We ran transition-state theory on HSE06-D3(BJ)//r2SCAN+rVV10 on the reaction HfCl4 → HfCl3* + Cl* at a full inhibitor layer of butanethiol (bound by BuSH → C4H9S* + H*; 0.7 per nm²) on dried amorphous SiO2, with strained, exposed Si and 1.4 free OH per nm² (1.45 nm² cell, gas at 10 Pa) (remark: not checked against measurements; from a constrained structure, not a true saddle; one patch of a glass that a learned potential made; the product can fall back, so it assumes a further step that takes 1 s; the slab has a lower form; with estimated vibrations) and found that its common logarithm of the net per-site reaction rate in s⁻¹ at 150 °C, competition from other reactions ignored is 1.7, its common logarithm of the net per-site reaction rate in s⁻¹ at 250 °C, competition from other reactions ignored is -0.8 and its common logarithm of the net per-site reaction rate in s⁻¹ at 350 °C, competition from other reactions ignored is -2.7.